RhPdIn2 (Fm-3m) by PET-OMat-S (machine-learned potential) -> lowest q = 0 optical phonon frequency ν_opt (minus sign if imaginary) 90.45 cm^-1
orthorhombic TiRu6Si5 (titanium ruthenium silicide) (No. 65) by AM05 -> average DOS within approximately ±0.4 eV of the Fermi level 0.204 states/eV per atom